Simulation summary

With WC, we obtain for Ir1 Mn3 in Pm-3m an electronic density of states near the Fermi level (within about 0.2 eV) of 1.668 states/eV per atom, a Fermi velocity averaged over the Fermi surface of 2.367 10⁵ m/s, a DOS spin polarization near E_F of -8.27 % and a largest atomic spin magnetic moment of 3.521 Bohr magnetons. As measured, it has an ordered moment of 2.6 μB (L12 (AuCu3 type), for Mn).
With PBEsol, we obtain for Ga2 Pd1 Sr1 Zn1 in I-4m2 an electronic density of states near the Fermi level (within about 0.2 eV) of 0.551 states/eV per atom, a free-carrier plasma energy averaged over all directions of 5.558 eV, a bare in-plane plasma frequency ω_p,ab of 5.479 eV, a c-axis Drude plasma frequency of 5.713 eV, a direction-averaged ρλ of 11.32 10⁻¹⁶ Ω m² and a product of resistivity and electron mean free path in the ab plane of 10.78 10⁻¹⁶ Ω m².
Calculations on Hf3BN2 in Immm (-0.75% biaxial strain in the (001) plane) with LDA yield an electronic density of states near the Fermi level (within about 0.2 eV) of 0.241 states/eV per atom.
Calculations on Al1 Ga1 Ir2 in P4/mmm with r2SCAN+rVV10 yield an electronic density of states near the Fermi level (within about 0.2 eV) of 0.354 states/eV per atom and a Fermi velocity averaged over the Fermi surface of 3.389 10⁵ m/s.
With TASK, we obtain for Ge1 In2 N4 Sn1 in I-42m an electronic density of states near the Fermi level (within about 0.2 eV) of 0.068 states/eV per atom.
With r²SCAN, we obtain for D019 MoIr3 ((11-20) biaxial strain, ε = +1.2%) an electronic density of states near the Fermi level (within about 0.2 eV) of 0.589 states/eV per atom, an energy difference ΔE with respect to the unstrained lattice of 9.423 meV/atom and a ⟨σ_∥⟩ (tension positive) of 8.621 GPa.
With r²SCAN, we obtain for Ca1 Cu2 In1 S4 in I-42m an electronic density of states near the Fermi level (within about 0.2 eV) of 0.313 states/eV per atom.
Calculations on Au3 Ca2 Pt1 in R-3m with r2SCAN+SOC yield an electronic density of states near the Fermi level (within about 0.2 eV) of 0.464 states/eV per atom.
Calculations on Mo4 V1 in R-3m with WC yield an electronic density of states near the Fermi level (within about 0.2 eV) of 0.549 states/eV per atom.
Calculations on Cu2 Nb1 Zn3 in P4/mmm with r²SCAN yield an electronic density of states near the Fermi level (within about 0.2 eV) of 0.357 states/eV per atom, a free-carrier plasma energy averaged over all directions of 6.360 eV, a bare in-plane plasma frequency ω_p,ab of 6.795 eV, a c-axis Drude plasma frequency of 5.386 eV, a direction-averaged ρλ of 9.802 10⁻¹⁶ Ω m² and a product of resistivity and electron mean free path in the ab plane of 8.759 10⁻¹⁶ Ω m².
With r²SCAN, we obtain for Au1 Rh1 Sn2 in P-3m1 (at the lattice parameters of NiAuSn2) an electronic density of states near the Fermi level (within about 0.2 eV) of 0.373 states/eV per atom, a Fermi velocity averaged over the Fermi surface of 9.542 10⁵ m/s, a free-carrier plasma energy averaged over all directions of 7.279 eV, a bare in-plane plasma frequency ω_p,ab of 8.052 eV, a c-axis Drude plasma frequency of 5.411 eV and a direction-averaged ρλ of 9.703 10⁻¹⁶ Ω m².
Calculations on L21 HfCo2Sn with HSE06 yield an electronic density of states near the Fermi level (within about 0.2 eV) of 0.244 states/eV per atom, a DOS spin polarization near E_F of -7.93 % and a largest atomic spin magnetic moment of 1.422 Bohr magnetons.